Crystal  Functional  Remark  Reaction energy for separately adsorbed reactants and products [eV]
the reaction SiH2F* → SiH2* + F* on Si-terminated C54-TiSi2(111)  r2SCAN+rVV10//rev-vdW-DF2  not checked against measurements  0.12
conversion of the ring species cyclo[CCCH(O)CHCHCH]* to cyclo[CCCCH(O)CHCH]* with release of H* onto Mo(321)  r2SCAN+rVV10//rev-vdW-DF2  not checked against measurements  -0.09